First-principles data

DFT-PBE predicts that Co incorporated on the Ni sublattice (Co_{Ni}) in cubic NbNiSi (No. 216) (25% Co) has a DOS within ~0.4 eV of EF of 0.704 states/eV per atom.
DFT-PBE gives ZrTiC2 (R-3m) a DOS within ~0.4 eV of EF of 0.164 states/eV per atom.
DFT-PBEsol gives a neutral Zr vacancy (V_{Zr}) in cubic ZrNi4Zn (No. 216) (24-atom cell) a DOS within ~0.4 eV of EF of 0.758 states/eV per atom.
r2SCAN+rVV10 gives tetragonal Sr2NbTiO6 (No. 123) a DOS within ~0.4 eV of EF of 0.208 states/eV per atom.
optB88-vdW gives a neutral Ge vacancy (V_{Ge}) (site 3 of 5) in orthorhombic SnGe7 (No. 38) (32-atom cell) a DOS within ~0.4 eV of EF of 0.164 states/eV per atom.
DFT (LDA) predicts that monoclinic AlInB4N3P3 (No. 8) has a DOS within ~0.4 eV of EF of 0.131 states/eV per atom.
DFT-PBEsol gives a neutral Ru vacancy (V_{Ru}) in cubic RuRhAgAl (No. 216) (32-atom cell) a DOS within ~0.4 eV of EF of 1.015 states/eV per atom.
vdW-DF predicts that a neutral Si vacancy (V_{Si}) in tetragonal CoNiSi4 (No. 123) (24-atom cell) has a DOS within ~0.4 eV of EF of 0.310 states/eV per atom.
DFT (LDA) predicts that Al incorporated on the Sn sublattice (Al_{Sn}) in L21 TiFe2Sn (12.5% Al) has a DOS within ~0.4 eV of EF of 0.449 states/eV per atom.
DFT (r2SCAN) predicts that Si incorporated on the Sb sublattice (Si_{Sb}) in cubic magnesium silver antimonide (No. 216) (1 in 8) has a DOS within ~0.4 eV of EF of 0.130 states/eV per atom.
LAK gives hexagonal In2AlGaSn8P4 (No. 187) a DOS within ~0.4 eV of EF of 0.400 states/eV per atom.
BLYP predicts that the neutral Si self-interstitial (Si_{i}) in tetragonal Si3C (No. 115) (32-atom cell) has a DOS within ~0.4 eV of EF of 0.093 states/eV per atom.
PBE+D3(BJ) gives S substituting for Se (site 1 of 2) in Ti3Se2Te4 (P3m1) (1 in 8) a DOS within ~0.4 eV of EF of 0.465 states/eV per atom.
DFT-PBEsol predicts that gold (remark: doubtful) has a DOS within ~0.4 eV of EF of 0.260 states/eV per atom.
DFT-PBE predicts that Pd substituting for Co (site 3 of 4) in Fe3Co4 (I4mm) (25% Pd) (remark: doubtful) has a DOS within ~0.4 eV of EF of 1.289 states/eV per atom, a spin polarisation in the vicinity of the Fermi level of -18.01 %, a total spin magnetic moment of the cell of 11.05 Bohr magnetons and a highest spin moment of any atom of 2.779 Bohr magnetons.
DFT (LDA) predicts that hexagonal TaWMo2Se8 (No. 187) has a DOS within ~0.4 eV of EF of 0.204 states/eV per atom.